compound; symmetry; case; method; result
Br2NbSe2; No. 12; -; a calculation of effective masses (r2SCAN on HSE06+D3's structure, without spin-orbit coupling); "mean hole effective mass m_h* 1.75 m₀; conduction-band density of states effective mass 4.37 m₀; lightest-direction m_e* (r2SCAN) 0.25 m₀; electron effective mass in the heaviest direction 7.53 m₀; splitting between the lowest and next conduction bands at the conduction band minimum 1.06 eV; valence-band DOS effective mass 3.16 m₀"
Bi2Cl4HgSe2; No. 12; -; a fit to the RPA's screening (on r2SCAN's bands); range-separation parameter μ 1.21 Å⁻¹
Na2O3Si; No. 36; -; G0W0 from r2SCAN; "minimum direct gap from r²SCAN-based G₀W₀ 7.83 eV; smallest vertical gap minus band gap by single-shot GW on r2SCAN orbitals 0.33 eV"
MgBe2Cl6; C2/c; -; DFT-r2SCAN; magnetization M 0.00 μB per atom
NOY2; No. 141; -; DFT-r2SCAN; theoretical band gap E_g 0.00 eV
β-Ca3N2; -; -; r2SCAN, averaged at 300 K; mean hole effective mass m_h* 2.38 m₀
Sb4Te3Y; No. 221; -; DFT-PBE; magnetization M 0.00 μB per atom
CaS2Sn; No. 141; -; r2SCAN+rVV10; "ρ 3.91 g/cm^3; cohesive energy E_c 4.40 eV atom⁻¹"
N2SrTi; No. 129; -; DFT-r2SCAN; high-frequency dielectric constant ε_∞ 7.27
Na2O3Te; No. 9; -; DFT-r2SCAN; theoretical band gap E_g 3.34 eV
CuScS2; R-3m; temperature: 300; PET-MAD, anharmonic (SCPH), on a structure that the potential relaxed and DFT didn't; "static frequency of the softest supercell mode at 300 K from SCPH with an MLIP -10 cm^-1; SCPH static frequency of the lowest cell-doubling phonon at 300 K with an MLIP -10 cm^-1; static-limit frequency of the softest q = 0 optical phonon (if polar) at 300 K from SCPH with a machine-learned force field 72 cm^-1; anharmonicity score σ^A with quantum zero-point fluctuations at 300 K from SCPH using an MLIP 0.30; MLIP-based SCPH anharmonicity σ at T = 300 K excluding zero-point fluctuations 0.30"
ordered LaAs0.25P0.75; No. 221; temperature: 300; DFT-PBEsol; zero-doping thermoelectric power at 300 K common to the two scattering models -28 μV K⁻¹
CsF6Ir; No. 148; -; DFT-r2SCAN; heat of formation -2.16 eV atom⁻¹
Cs2P2Sn; No. 72; -; r2SCAN+rVV10; magnetization M 0.00 μB per atom
CaHf2N3; No. 164; -; r2SCAN+rVV10, from the optical spectrum; free-carrier plasma energy 4.60 eV
BCs3N2; No. 71; -; r2SCAN+rVV10; magnetization M 0.00 μB per atom
GeO4PbZn; No. 9; -; DFT-r2SCAN; heat of formation -1.65 eV atom⁻¹
CaO3Te; No. 62; -; DD-r2SCANH with spin-orbit coupling; theoretical band gap E_g 5.78 eV
NiSe6Br2; P-1; -; r2SCAN+rVV10; magnetization M 0.00 μB per atom
Cl10Hf3; No. 2; -; DFT-PBEsol; ρ 3.51 g/cm^3
Ge2O6Po; No. 162; -; DFT-HSE06; heat of formation -1.44 eV atom⁻¹
CaCuSbH; P4/nmm; -; r2SCAN+rVV10; average volume per atom 18.0 Å3/atom
CaPd2Si2; No. 139; -; DFT-PBEsol; PBEsol (∂P/∂T)_V at 300 K 4.18 MPa/K
F4MgNa2; No. 55; -; DFT-r2SCAN; theoretical band gap E_g 7.45 eV